First-principles data

Calculations on phosphorus substituting for tellurium in LaBiTe (P4/nmm) (1 of 8 replaced) with r²SCAN yield a lattice constant a of 4.495 Å, a lattice constant c of 9.634 Å, a mean distance from the doped site to its 5 nearest neighbours of 3.116 Å and a change in volume per atom of -1.780 %. Calculations on Sc4Mo4Cr15Co (R3m) with LDA yield a density of states within about 0.4 eV of the Fermi level of 0.979 states/eV per atom. With r2SCAN+rVV10, we obtain for zinc substituting for gallium in SC16 GaAs (Pa-3) (1 of 16 replaced) a theoretical gap between filled and empty levels of 0.000 eV. With r2SCAN+D3(BJ), we obtain for Zr2IrPt3Si4 (P-4m2) a density of states within about 0.4 eV of the Fermi level of 0.191 states/eV per atom. Calculations on the (0001) surface of In2Te3 (R-3c) (t_film = 10.0 Å) with GGA-PBEsol yield an electron affinity of 5.30 eV. Calculations on the (11-20) surface of Co3Ni2Ag (P-6m2) (t_film = 6.4 Å) with GGA-PBEsol yield a mean distance to the nearest neighbour of 2.392 Å, a distance between the film's outermost nuclei of 5.890 Å and a shortest distance between two atoms of 2.322 Å. Calculations on the (100) surface of AgZn2GaS4 (I-42m) (t_film = 13.7 Å) with HSE yield an electron affinity of 4.51 eV. Calculations on the (010) surface of Ta5Pt (Cmmm) (20.2 Å film) with r²SCAN yield a density of states within about 0.2 eV of the Fermi level of 0.892 states/eV per atom.